Q: What does DFT-PBEsol give for a cluster of 4 Re atoms on α-cristobalite SiO₂(101) terminated by 2.4 OSi(CH3)3 and 2.4 OH groups per square nanometer (lowest form found, unreacted with the surface) (remark: the same calculation in r2SCAN+rVV10 missed its lab check; an atom lies within the surface; may include a change of the surface itself; a lower flat form between the capping groups may have been missed; rests on an intact structure that is metastable against reacting with the surface; a cluster changed between flat and heaped in this method; the flat form may be barely stable, or a saddle; the flat form isn't level)?
A: The average adatom–adatom binding energy per atom of the cluster, isolated-adatom reference (positive = attractive) is 4.19 eV.

Task: estimate the r2SCAN+rVV10 on r2SCAN geometries result for Ni_i in amorphous ZrSiO₄ (Fermi level at mid-gap) (remark: not checked against measurements; a learned potential made the glass).
Answer: energetically favoured charge state 2 e

Task: estimate the r2SCAN+rVV10 result for the band of the antisymmetric Hf-O stretch of O bonded to three Hf and Mo (mixed with the Hf-O stretch of O bonded to Hf and Mo; Mo-O stretch of O bonded to three Hf and Mo; one mode per cell) at the reacting site after the step O-H* + MoO2Cl2 → O-MoO2Cl* + HCl on hydroxylated m-HfO₂(1̄11) surface (OH coverage: 2.3 nm⁻² terminal, 2.3 nm⁻² bridging) (1.3 nm² cell) (remark: such values missed their lab check in r2SCAN+rVV10; the product may have lower forms; less sure, as it couples to atoms that were held).
Answer: ν̃_harm 541 cm⁻¹ and harmonic frequency ω of the deuterated analog (D for H) 541 cm⁻¹

Q: What does r2SCAN on HSE06 geometries give for a P-on-Si substitution neighboring a P-on-Si substitution (P_Si–P_Si) in tetragonal ZrSiO₄ in I4₁/amd, No. 141 (charge +1, spin 1/2, about Cs symmetry, nucleus: Zr with 8 O at 2.18 to 2.37 Å, with the most spin) (remark: not checked against measurements; this charge is never the stable one)?
A: The e²qQ/h (⁹¹Zr) is -57.3 MHz.

Task: estimate the DFT-r2SCAN result for an O self-interstitial neighboring an O self-interstitial (Oᵢ–Oᵢ) in monoclinic Ga₂O₃ (charge 0, at a 3-fold site of O, C1 but nearly Cs symmetry, atom: one of the defect's two O, with 1 O and 1 Ga as neighbours).
Answer: Einstein frequency along the stiffest axis (all other atoms fixed) 704 cm⁻¹, second-highest vibrational wavenumber from the single-atom partial Hessian (all other atoms frozen) 470 cm⁻¹ and lowest vibrational wavenumber from the single-atom partial Hessian (all other atoms frozen) 199 cm⁻¹

Q: What does HSE06 ΔSCF on r2SCAN geometries give for an O atom (neighbours Ga at 2.01 Å (which has 5 O), In at 2.14 Å (5 O), In at 2.15 Å (6 O), In at 2.37 Å (6 O)) in amorphous indium gallium oxide with an atomic In:Ga ratio of 2:1 (defect-free, quenched sample 4) (remark: not checked against measurements; a learned potential made the glass)?
A: The O 1s BE shift vs. mean O BE of the defect-free film is -0.13 eV.

Q: What does DFT-HSE06 give for a vacancy on the N sublattice neighboring a Zn-on-Ga substitution (V_N–Zn_Ga) in alpha-GaN (charge +1, spin 1/2, about Cs symmetry, nucleus: Ga with 4 N at 1.93 to 1.99 Å, 6.24 Å from the atom with the most spin) (remark: this charge is never the stable one; rough, as it's sensitive to the k-mesh; the isotropic part lacks core polarization)?
A: The isotropic hyperfine parameter a(⁶⁹Ga) is 23.2 MHz and the axial hyperfine coupling constant b of ⁶⁹Ga (with A∥ = a + 2b) is 1.15 MHz.

Q: What does DFT-r2SCAN give for a hexagonal ZnO(0001) slab in P6₃mc, No. 186 (wurtzite structure, 20.9 Å slab, with a stepped cut in a cell of 6.48 × 6.48 Å at 60°, on one of the slab's two faces, for the Zn atom 2.33 Å below the outermost atom) (remark: may depend on the slab's thickness)?
A: The q_Bader is 1.24 e and the minimum Zn-O distance is 1.954 Å.

Q: What does ωB97M-V//ωB97X-D3(BJ) give for the gas-phase reaction SiH₂I₂ + (CH₃)₂NNH₂ → SiH₂INHN(CH₃)₂ + HI?
A: The 298 K reaction enthalpy is 5.3 kJ mol⁻¹, the ΔG_r at 1 bar and 100 °C is 14.0 kJ mol⁻¹, the ΔG_r at 1 bar and 200 °C is 16.6 kJ mol⁻¹, the ΔG_r at 1 bar and 300 °C is 19.1 kJ mol⁻¹ and the ΔG_r at 1 bar and 400 °C is 21.5 kJ mol⁻¹.

Task: estimate the DFT-r2SCAN result for a freestanding 1.22-nm-thick (100)-oriented thin film of cubic PtAl in P2₁3, No. 198 (10 atomic layers, both faces Al/Pt-terminated and cut 0.92 Å above the next Al/Pt layer, with 4.2 O atoms/nm² adsorbed in an ordered layer on the top face).
Answer: z(O) − z(highest film atom) 0.80 Å, shortest O–Al adsorbate–substrate distance 1.78 Å and shortest O–Pt adsorbate–substrate distance 2.15 Å

Task: estimate the TASK on r2SCAN geometries result for 3.0×10²¹ cm⁻³ Mn-doped SiC (polytype 4H, P63mc, Si-site dopant fraction 6.25%) (periodic array of neutral dopants, site beside 4 C (quasi-cubic), at the undoped r2SCAN lattice, site symmetry 3m, no spin-orbit coupling) (remark: not checked against measurements; another form is close in energy, and other methods may prefer it).
Answer: change in energy with doping of the lowest level split from the top of the valence band, for majority spin -0.179 eV, spectral weight, lowest split VBM level (majority spin) 73 %, shift due to doping of the second-lowest majority-spin level arising from the splitting of the valence band maximum (VBM) 2.010 eV and majority-spin spectral weight carried by the second-lowest level arising from the splitting of the valence band maximum (VBM) 12 %

Task: estimate the DD-PBE0 on HSE06 geometries result for Al on Si's site next to Al on Si's site in 3C-SiC in F-43m (3C polytype, charge -1, spin 1/2, about C2v symmetry, nucleus: Si with 4 C at 1.85 to 1.89 Å, 3.57 Å from the atom with the most spin, mean of 4 alike) (remark: the isotropic part lacks core polarization).
Answer: ²⁹Si isotropic hyperfine coupling constant 7.34 MHz and ²⁹Si anisotropic HFCC A_aniso (A∥ = A_iso + 2A_aniso) -0.17 MHz